First-principles data

crystal & space group & case & functional & remark & result \\
\hline
rutile PtO$_2$ & - & cell and coordinates from the r²SCAN meta-GGA & PBEsol + Boltzmann transport with a constant mean free path & the same calculation in r2SCAN missed its lab check; it has a gap, or nearly one, in some functional, so may be no metal; the lattice has imaginary phonons at 295 K in one or more functionals; a component's sign depends on the scattering that is assumed & ordinary weak-field Hall coefficient at 295 K (negative if electron-like) (field along a) -2.11 ×10⁻¹⁰ m³/C; ordinary weak-field Hall coefficient at 295 K (negative if electron-like) (field along c) 1.23 ×10⁻¹⁰ m³/C; ordinary weak-field Hall coefficient at 295 K (negative if electron-like) (averaged over directions) -1.00 ×10⁻¹⁰ m³/C \\
Bi5Cu4S10 & C2/m & r2SCAN structure, axes b < c < a & HSE06 + Boltzmann transport with a constant relaxation time & the same calculation in r2SCAN missed its lab check on Hall coefficients for a constant mean free path; a component's sign depends on the scattering that is assumed; so anisotropic that a polycrystal's value can lie far from the mean & ordinary weak-field Hall coefficient at 295 K (negative if electron-like) (averaged over directions) 4.01 ×10⁻¹⁰ m³/C \\
hexagonal WC & - & cell and coordinates from the r²SCAN meta-GGA & r²SCAN+SOC + Boltzmann transport with a constant relaxation time & the same calculation in r2SCAN missed its lab check on Hall coefficients for a constant mean free path & ordinary weak-field Hall coefficient at 295 K (negative if electron-like) (field along a) 18.1 ×10⁻¹⁰ m³/C; ordinary weak-field Hall coefficient at 295 K (negative if electron-like) (field along c) 20.6 ×10⁻¹⁰ m³/C; ordinary weak-field Hall coefficient at 295 K (negative if electron-like) (averaged over directions) 18.9 ×10⁻¹⁰ m³/C \\
L12 Pt$_3$Ga & - & cell and coordinates from the r²SCAN meta-GGA & LAK + Boltzmann transport with a constant mean free path & the same calculation in r2SCAN missed its lab check; the lattice has imaginary phonons at 295 K in one or more functionals & ordinary weak-field Hall coefficient at 295 K (negative if electron-like) 2.35 ×10⁻¹⁰ m³/C \\
NbPd$_2$ & Immm, No. 71 & r2SCAN-relaxed structure, a < b < c & r²SCAN+SOC + Boltzmann transport with a constant relaxation time & the same calculation in r2SCAN missed its lab check on Hall coefficients for a constant mean free path; the mean Hall coefficient's sign depends on the scattering that is assumed; so anisotropic that a polycrystal's value can lie far from the mean & ordinary weak-field Hall coefficient at 295 K (negative if electron-like) (field along a) 0.060 ×10⁻¹⁰ m³/C; ordinary weak-field Hall coefficient at 295 K (negative if electron-like) (field along b) -1.32 ×10⁻¹⁰ m³/C; ordinary weak-field Hall coefficient at 295 K (negative if electron-like) (field along c) 0.456 ×10⁻¹⁰ m³/C; ordinary weak-field Hall coefficient at 295 K (negative if electron-like) (averaged over directions) -0.268 ×10⁻¹⁰ m³/C \\
epsilon-Cu3Sn & Pmmn & r2SCAN structure, axes a < c < b & LAK + Boltzmann transport with a constant relaxation time & the same calculation in r2SCAN missed its lab check on Hall coefficients for a constant mean free path & ordinary weak-field Hall coefficient at 295 K (negative if electron-like) (field along a) 0.080 ×10⁻¹⁰ m³/C; ordinary weak-field Hall coefficient at 295 K (negative if electron-like) (field along b) 0.549 ×10⁻¹⁰ m³/C; ordinary weak-field Hall coefficient at 295 K (negative if electron-like) (field along c) 1.22 ×10⁻¹⁰ m³/C; ordinary weak-field Hall coefficient at 295 K (negative if electron-like) (averaged over directions) 0.616 ×10⁻¹⁰ m³/C \\
CaPdPb & Pnma, No. 62 & crystal structure from r2SCAN, cell edges b, a, c in order of increasing length & HSE06 + Boltzmann transport with a constant relaxation time & the same calculation in r2SCAN missed its lab check on Hall coefficients for a constant mean free path & ordinary weak-field Hall coefficient at 295 K (negative if electron-like) (field along a) 0.181 ×10⁻¹⁰ m³/C; ordinary weak-field Hall coefficient at 295 K (negative if electron-like) (field along b) -4.05 ×10⁻¹⁰ m³/C; ordinary weak-field Hall coefficient at 295 K (negative if electron-like) (field along c) -4.57 ×10⁻¹⁰ m³/C; ordinary weak-field Hall coefficient at 295 K (negative if electron-like) (averaged over directions) -2.81 ×10⁻¹⁰ m³/C \\
Sc5Re2C7 & Cmmm & r2SCAN structure, axes c < a < b & r²SCAN+SOC + Boltzmann transport with a constant relaxation time & the same calculation in r2SCAN missed its lab check on Hall coefficients for a constant mean free path; a component's sign depends on the scattering that is assumed; so anisotropic that a polycrystal's value can lie far from the mean & ordinary weak-field Hall coefficient at 295 K (negative if electron-like) (field along a) 7.16 ×10⁻¹⁰ m³/C; ordinary weak-field Hall coefficient at 295 K (negative if electron-like) (field along b) 1.46 ×10⁻¹⁰ m³/C; ordinary weak-field Hall coefficient at 295 K (negative if electron-like) (field along c) 22.4 ×10⁻¹⁰ m³/C; ordinary weak-field Hall coefficient at 295 K (negative if electron-like) (averaged over directions) 10.3 ×10⁻¹⁰ m³/C \\
Lu$_2$Ni$_{12}$As$_7$ & P$\bar{6}$, No. 174 & cell and coordinates from the r²SCAN meta-GGA & PBEsol + Boltzmann transport with a constant relaxation time & the same calculation in r2SCAN missed its lab check on Hall coefficients for a constant mean free path; so anisotropic that a polycrystal's value can lie far from the mean & ordinary weak-field Hall coefficient at 295 K (negative if electron-like) (field along a) 4.05 ×10⁻¹⁰ m³/C; ordinary weak-field Hall coefficient at 295 K (negative if electron-like) (field along c) 13.6 ×10⁻¹⁰ m³/C; ordinary weak-field Hall coefficient at 295 K (negative if electron-like) (averaged over directions) 7.24 ×10⁻¹⁰ m³/C \\
W$_2$N & I4$_1$/amd, No. 141 & cell and coordinates from the r²SCAN meta-GGA & LAK + Boltzmann transport with a constant relaxation time & the same calculation in r2SCAN missed its lab check on Hall coefficients for a constant mean free path; the lattice has imaginary phonons at 295 K in one or more functionals & ordinary weak-field Hall coefficient at 295 K (negative if electron-like) (field along a) -2.28 ×10⁻¹⁰ m³/C; ordinary weak-field Hall coefficient at 295 K (negative if electron-like) (field along c) -1.37 ×10⁻¹⁰ m³/C; ordinary weak-field Hall coefficient at 295 K (negative if electron-like) (averaged over directions) -1.98 ×10⁻¹⁰ m³/C \\
TlCu$_4$S$_3$ & P4/mmm, No. 123 & cell and coordinates from the r²SCAN meta-GGA & HSE06 + Boltzmann transport with a constant mean free path & the same calculation in r2SCAN missed its lab check; so anisotropic that a polycrystal's value can lie far from the mean & ordinary weak-field Hall coefficient at 295 K (negative if electron-like) (field along a) 5.54 ×10⁻¹⁰ m³/C; ordinary weak-field Hall coefficient at 295 K (negative if electron-like) (field along c) 7.79 ×10⁻¹⁰ m³/C; ordinary weak-field Hall coefficient at 295 K (negative if electron-like) (averaged over directions) 6.29 ×10⁻¹⁰ m³/C \\
HP-LaPdSn & - & cell and coordinates from the r²SCAN meta-GGA & LAK + Boltzmann transport with a constant mean free path & the same calculation in r2SCAN missed its lab check; so anisotropic that a polycrystal's value can lie far from the mean & ordinary weak-field Hall coefficient at 295 K (negative if electron-like) (field along a) 6.21 ×10⁻¹⁰ m³/C; ordinary weak-field Hall coefficient at 295 K (negative if electron-like) (field along c) -46.1 ×10⁻¹⁰ m³/C; ordinary weak-field Hall coefficient at 295 K (negative if electron-like) (averaged over directions) -11.2 ×10⁻¹⁰ m³/C \\
IrGa$_2$ & Cmcm, No. 63 & geometry optimized at the r²SCAN level, axis convention a < c < b & PBEsol + Boltzmann transport with a constant mean free path & the same calculation in r2SCAN missed its lab check; the mean Hall coefficient's sign depends on the scattering that is assumed; so anisotropic that a polycrystal's value can lie far from the mean & ordinary weak-field Hall coefficient at 295 K (negative if electron-like) (field along a) -4.93 ×10⁻¹⁰ m³/C; ordinary weak-field Hall coefficient at 295 K (negative if electron-like) (field along b) 2.66 ×10⁻¹⁰ m³/C; ordinary weak-field Hall coefficient at 295 K (negative if electron-like) (field along c) 2.40 ×10⁻¹⁰ m³/C; ordinary weak-field Hall coefficient at 295 K (negative if electron-like) (averaged over directions) 0.044 ×10⁻¹⁰ m³/C \\
rocksalt SnP & - & cell and coordinates from the r²SCAN meta-GGA & PBEsol + Boltzmann transport with a constant relaxation time & the same calculation in r2SCAN missed its lab check on Hall coefficients for a constant mean free path & ordinary weak-field Hall coefficient at 295 K (negative if electron-like) -1.82 ×10⁻¹⁰ m³/C \\
CaPtGe & Pnma, No. 62 & crystal structure from r2SCAN, cell edges b, a, c in order of increasing length & r²SCAN + Boltzmann transport with a constant mean free path & this method missed its lab check; a component's sign depends on the scattering that is assumed; the bands' parts of the mean Hall coefficient nearly cancel, so unequal scattering could change even its sign & ordinary weak-field Hall coefficient at 295 K (negative if electron-like) (field along a) 4.36 ×10⁻¹⁰ m³/C; ordinary weak-field Hall coefficient at 295 K (negative if electron-like) (field along b) -0.273 ×10⁻¹⁰ m³/C; ordinary weak-field Hall coefficient at 295 K (negative if electron-like) (field along c) -2.72 ×10⁻¹⁰ m³/C; ordinary weak-field Hall coefficient at 295 K (negative if electron-like) (averaged over directions) 0.454 ×10⁻¹⁰ m³/C \\
Zr$_2$Ga$_3$ & Fdd2, No. 43 & after r2SCAN structural relaxation, unit cell with c < a < b & r²SCAN + Boltzmann transport with a constant mean free path & this method missed its lab check & ordinary weak-field Hall coefficient at 295 K (negative if electron-like) (field along a) 3.47 ×10⁻¹⁰ m³/C; ordinary weak-field Hall coefficient at 295 K (negative if electron-like) (field along b) 1.28 ×10⁻¹⁰ m³/C; ordinary weak-field Hall coefficient at 295 K (negative if electron-like) (field along c) 9.18 ×10⁻¹⁰ m³/C; ordinary weak-field Hall coefficient at 295 K (negative if electron-like) (averaged over directions) 4.64 ×10⁻¹⁰ m³/C \\
NiSi$_2$P$_3$ & Imm2, No. 44 & geometry optimized at the r²SCAN level, axis convention a < c < b & LAK + Boltzmann transport with a constant relaxation time & the same calculation in r2SCAN missed its lab check on Hall coefficients for a constant mean free path; so anisotropic that a polycrystal's value can lie far from the mean & ordinary weak-field Hall coefficient at 295 K (negative if electron-like) (field along a) 43.7 ×10⁻¹⁰ m³/C; ordinary weak-field Hall coefficient at 295 K (negative if electron-like) (field along b) 4.65 ×10⁻¹⁰ m³/C; ordinary weak-field Hall coefficient at 295 K (negative if electron-like) (field along c) 5.73 ×10⁻¹⁰ m³/C; ordinary weak-field Hall coefficient at 295 K (negative if electron-like) (averaged over directions) 18.0 ×10⁻¹⁰ m³/C \\
bct In & - & cell and coordinates from the r²SCAN meta-GGA & PBEsol + Boltzmann transport with a constant mean free path & the same calculation in r2SCAN missed its lab check; the mean Hall coefficient's sign depends on the scattering that is assumed & ordinary weak-field Hall coefficient at 295 K (negative if electron-like) (field along a) -0.257 ×10⁻¹⁰ m³/C; ordinary weak-field Hall coefficient at 295 K (negative if electron-like) (field along c) 1.10 ×10⁻¹⁰ m³/C; ordinary weak-field Hall coefficient at 295 K (negative if electron-like) (averaged over directions) 0.195 ×10⁻¹⁰ m³/C \\
antiperovskite Sc$_3$InN & Pm$\bar{3}$m, No. 221 & cell and coordinates from the r²SCAN meta-GGA & r²SCAN + Boltzmann transport with a constant relaxation time & this method missed its lab check on Hall coefficients for a constant mean free path & ordinary weak-field Hall coefficient at 295 K (negative if electron-like) -4.25 ×10⁻¹⁰ m³/C \\
LuPd2Si2 & I4/mmm & r2SCAN structure & LAK + Boltzmann transport with a constant relaxation time & the same calculation in r2SCAN missed its lab check on Hall coefficients for a constant mean free path & ordinary weak-field Hall coefficient at 295 K (negative if electron-like) (field along a) 0.709 ×10⁻¹⁰ m³/C; ordinary weak-field Hall coefficient at 295 K (negative if electron-like) (field along c) -0.815 ×10⁻¹⁰ m³/C; ordinary weak-field Hall coefficient at 295 K (negative if electron-like) (averaged over directions) 0.201 ×10⁻¹⁰ m³/C \\
L12-ordered CuAu$_3$ & - & cell and coordinates from the r²SCAN meta-GGA & HSE06 + Boltzmann transport with a constant mean free path & the same calculation in r2SCAN missed its lab check & ordinary weak-field Hall coefficient at 295 K (negative if electron-like) -0.757 ×10⁻¹⁰ m³/C \\
TaPd$_2$ & Immm, No. 71 & r2SCAN-relaxed structure, a < b < c & r²SCAN + Boltzmann transport with a constant relaxation time & this method missed its lab check on Hall coefficients for a constant mean free path; the mean Hall coefficient's sign depends on the scattering that is assumed; so anisotropic that a polycrystal's value can lie far from the mean & ordinary weak-field Hall coefficient at 295 K (negative if electron-like) (field along a) 0.642 ×10⁻¹⁰ m³/C; ordinary weak-field Hall coefficient at 295 K (negative if electron-like) (field along b) -1.08 ×10⁻¹⁰ m³/C; ordinary weak-field Hall coefficient at 295 K (negative if electron-like) (field along c) 0.655 ×10⁻¹⁰ m³/C; ordinary weak-field Hall coefficient at 295 K (negative if electron-like) (averaged over directions) 0.072 ×10⁻¹⁰ m³/C \\
La$_4$Al$_5$Br$_2$ & Cmmm, No. 65 & after r2SCAN structural relaxation, unit cell with c < a < b & HSE06 + Boltzmann transport with a constant mean free path & the same calculation in r2SCAN missed its lab check; so anisotropic that a polycrystal's value can lie far from the mean & ordinary weak-field Hall coefficient at 295 K (negative if electron-like) (field along a) -14.4 ×10⁻¹⁰ m³/C; ordinary weak-field Hall coefficient at 295 K (negative if electron-like) (field along b) -7.40 ×10⁻¹⁰ m³/C; ordinary weak-field Hall coefficient at 295 K (negative if electron-like) (field along c) -17.9 ×10⁻¹⁰ m³/C; ordinary weak-field Hall coefficient at 295 K (negative if electron-like) (averaged over directions) -13.3 ×10⁻¹⁰ m³/C \\
NaCl-type LuTe & - & cell and coordinates from the r²SCAN meta-GGA & r²SCAN+SOC + Boltzmann transport with a constant mean free path & the same calculation in r2SCAN missed its lab check; without dispersion, so weakly bound layers or chains may lie too far apart; the lattice has imaginary phonons at 295 K in one or more functionals & ordinary weak-field Hall coefficient at 295 K (negative if electron-like) -2.53 ×10⁻¹⁰ m³/C \\
Zr$_2$Au$_2$In & P4/mbm, No. 127 & cell and coordinates from the r²SCAN meta-GGA & r²SCAN+SOC + Boltzmann transport with a constant mean free path & the same calculation in r2SCAN missed its lab check; a component's sign depends on the scattering that is assumed; so anisotropic that a polycrystal's value can lie far from the mean & ordinary weak-field Hall coefficient at 295 K (negative if electron-like) (field along a) 1.65 ×10⁻¹⁰ m³/C; ordinary weak-field Hall coefficient at 295 K (negative if electron-like) (field along c) -6.68 ×10⁻¹⁰ m³/C; ordinary weak-field Hall coefficient at 295 K (negative if electron-like) (averaged over directions) -1.13 ×10⁻¹⁰ m³/C \\
HfSiSe & P4/nmm & r2SCAN structure & LAK + Boltzmann transport with a constant mean free path & the same calculation in r2SCAN missed its lab check; so anisotropic that a polycrystal's value can lie far from the mean & ordinary weak-field Hall coefficient at 295 K (negative if electron-like) (field along a) -25.9 ×10⁻¹⁰ m³/C; ordinary weak-field Hall coefficient at 295 K (negative if electron-like) (field along c) 1.52 ×10⁻¹⁰ m³/C; ordinary weak-field Hall coefficient at 295 K (negative if electron-like) (averaged over directions) -16.8 ×10⁻¹⁰ m³/C \\
Al$_3$Ir & P6$_3$/mmc, No. 194 & cell and coordinates from the r²SCAN meta-GGA & HSE06 + Boltzmann transport with a constant relaxation time & the same calculation in r2SCAN missed its lab check on Hall coefficients for a constant mean free path; a component's sign depends on the scattering that is assumed & ordinary weak-field Hall coefficient at 295 K (negative if electron-like) (field along a) 10.6 ×10⁻¹⁰ m³/C; ordinary weak-field Hall coefficient at 295 K (negative if electron-like) (field along c) 22.7 ×10⁻¹⁰ m³/C; ordinary weak-field Hall coefficient at 295 K (negative if electron-like) (averaged over directions) 14.6 ×10⁻¹⁰ m³/C \\
Zr$_5$Te$_4$ & I4/m, No. 87 & cell and coordinates from the r²SCAN meta-GGA & r²SCAN+SOC + Boltzmann transport with a constant relaxation time & the same calculation in r2SCAN missed its lab check on Hall coefficients for a constant mean free path; a component's sign depends on the scattering that is assumed & ordinary weak-field Hall coefficient at 295 K (negative if electron-like) (field along a) 2.37 ×10⁻¹⁰ m³/C; ordinary weak-field Hall coefficient at 295 K (negative if electron-like) (field along c) 9.04 ×10⁻¹⁰ m³/C; ordinary weak-field Hall coefficient at 295 K (negative if electron-like) (averaged over directions) 4.59 ×10⁻¹⁰ m³/C \\
B20-type RhGe & - & cell and coordinates from the r²SCAN meta-GGA & PBEsol + Boltzmann transport with a constant relaxation time & the same calculation in r2SCAN missed its lab check on Hall coefficients for a constant mean free path; the mean Hall coefficient's sign depends on the scattering that is assumed & ordinary weak-field Hall coefficient at 295 K (negative if electron-like) 15.2 ×10⁻¹⁰ m³/C \\
Mo$_3$Te$_4$ & R$\bar{3}$, No. 148 & cell and coordinates from the r²SCAN meta-GGA & HSE06 + Boltzmann transport with a constant mean free path & the same calculation in r2SCAN missed its lab check; its Fermi surface is small, so slight doping could change this greatly; this method found a gap on its coarse mesh, which may be false; the mean Hall coefficient's sign depends on the scattering that is assumed & ordinary weak-field Hall coefficient at 295 K (negative if electron-like) (field along a) -58.6 ×10⁻¹⁰ m³/C; ordinary weak-field Hall coefficient at 295 K (negative if electron-like) (field along c) 100 ×10⁻¹⁰ m³/C; ordinary weak-field Hall coefficient at 295 K (negative if electron-like) (averaged over directions) -5.62 ×10⁻¹⁰ m³/C \\
blue gold (AuIn$_2$) & - & - & r²SCAN + Boltzmann transport with electron-phonon scattering & this method missed its lab check on Hall coefficients for a constant mean free path & ordinary weak-field Hall coefficient at 295 K (negative if electron-like) 1.75 ×10⁻¹⁰ m³/C; phonon-limited Hall mobility at 295 K 23 cm²/(V s) \\
BaCu$_2$As$_2$ & I4/mmm, No. 139 & cell and coordinates from the r²SCAN meta-GGA & LAK + Boltzmann transport with a constant relaxation time & the same calculation in r2SCAN missed its lab check on Hall coefficients for a constant mean free path & ordinary weak-field Hall coefficient at 295 K (negative if electron-like) (field along a) 2.94 ×10⁻¹⁰ m³/C; ordinary weak-field Hall coefficient at 295 K (negative if electron-like) (field along c) 1.00 ×10⁻¹⁰ m³/C; ordinary weak-field Hall coefficient at 295 K (negative if electron-like) (averaged over directions) 2.30 ×10⁻¹⁰ m³/C \\